Crystal, Space group, Theory, Result
MoNiPd4, P2/m, r2SCAN meta-GGA, width of the energy range where the principal components of Re ε differ in sign 0.00 eV; ⟨ε_2^inter⟩ (800–2500 nm) 70
AsPO4, P21/m, r2SCAN+rVV10, average Bader volume per As atom 14.3 Å³; average Bader volume per P atom 2.8 Å³; average Bader volume per O atom 14.6 Å³
spinel Y2CdSe4, -, r2SCAN+rVV10, Y 4d PDOS per atom integrated over occupied states 1.7; Cd 4d PDOS per atom integrated over occupied states 10; normalized first moment of the occupied Cd 4d projected density of states about the VBM -7.95 eV; Se 4p PDOS per atom integrated over occupied states 4.9; normalized first moment of the occupied Se 4p projected density of states about the VBM -1.77 eV
Cs2Ag2CaCl6, C2/m, r2SCAN+rVV10, energy above hull (E_hull) 56 meV per atom; E_coh 3.48 eV atom⁻¹; ρ_calc 3.65 g/cc
AsOF, P21/c, r2SCAN+rVV10, electron DOS mass m_de 3.0 m_e; effective density of states in the conduction band at 300 K 1.3e+20 per cm³; E_CB2 − E_CB1 0.40 eV; effective hole mass 2.0 m_e; DOS effective mass m*_DOS (holes) 3.1 m_e; N_v at 300 K 1.4e+20 per cm³
Ta6C5 (tantalum carbide), "C2/m, No. 12", r2SCAN meta-GGA, average Bader charge of Ta 1.69 e; average Bader charge of C -2.02 e
Hf3RhSi3 (hafnium rhodium silicide), "Cmcm, No. 63", r2SCAN meta-GGA, DOS(E_F) 0.25 per eV per atom
TlBiP2S6, P21, r2SCAN shifted to the HSE06 gap, calculated absorption onset relative to the band gap 0.19 eV; optical absorption edge at 10 μm⁻¹ (direct transitions only) 3.09 eV; absorption coefficient at 589 nm from direct transitions 0.00 per μm; photovoltaic efficiency limit of a 0.5 μm film from direct optical transitions 6.6 %